DFT results

Formula & Symmetry & System & Theory & Remark & Result \\
\hline
rhombohedral perovskite BiAlO3 & - & ε_biax = -1% in the (11-20) plane & HSE06 & - & computed minimum direct band gap 4.069 eV \\
Mg2Ge5ZnO8 & P4mm & - & r2SCAN+rVV10 & - & computed minimum direct band gap 1.335 eV \\
Na4Cu2I5Cl & C2/m & - & HSE12 & - & computed minimum direct band gap 3.682 eV \\
strontium peroxide & Pnma & ε_biax = +1.6% in the (001) plane & TPSSh & - & computed minimum direct band gap 4.448 eV; median of the energy distribution of optical transitions 11.28 eV \\
Si4H8N2S2 & C2/c & -3% biaxial strain in the (100) plane, other dimensions held & HSE06 & - & computed minimum direct band gap 4.803 eV \\
lithium hexafluorogermanate & P321 & - & HISS & - & computed minimum direct band gap 10.43 eV \\
C10H10Au2Cl2N2O2 & P-1 & - & HSE06+D3 & - & computed minimum direct band gap 3.202 eV \\
Pb4Sn2Se5Te & P3m1 & - & OFR2 & doubtful: the gap is so narrow that the bands may be crossed or inverted & computed minimum direct band gap 0.139 eV \\
Ge2Sn4Se5Te & P3m1 & shear strain of +1.5% between the [1-100] and [11-20] directions & AM05 & - & computed minimum direct band gap 0.339 eV \\
ordered WS1.5Se0.5 & R3m & R3m chemical order, 5% hetero-pairs & HISS+SOC & - & computed minimum direct band gap 1.902 eV \\
Ag5Se2Cl & C2/m & - & GW (G₀W₀@HSE06) & - & computed minimum direct band gap 2.646 eV \\
lithium cadmium nitride Li4CdN2 & C2/m & ε_biax = -2.4% in the (0001) plane & PBE0-1/3 & - & computed minimum direct band gap 3.578 eV; median of the energy distribution of optical transitions 6.318 eV \\
Ge2Sb2Se5 & Cm & +1.5% uniaxial strain along [100], other dimensions held & LDA & doubtful: the gap is so narrow that the bands may be crossed or inverted & computed minimum direct band gap 0.149 eV \\
Mg3CdZnSeTe4 & Cm & - & HSE06 & - & computed minimum direct band gap 2.231 eV \\
Au2ZnSiSe4 & Pmn21 & -3% strain along the [001] axis, no transverse cell relaxation & HSE06 & - & computed minimum direct band gap 1.810 eV \\
Pb2LaNbO6 & C2/m & - & M06-SX & - & computed minimum direct band gap 3.383 eV; median of the energy distribution of optical transitions 7.305 eV \\